Computed values

crystal; space group; case; method; remark; formation energy [eV]
Ga5AlPAs5; Pm, monoclinic; neutral V_{As} (site 5 of 5), 24-atom supercell, referenced to the pure elements; PBE+D3(BJ); doubtful: it includes the strain energy of another functional's geometry; 3.23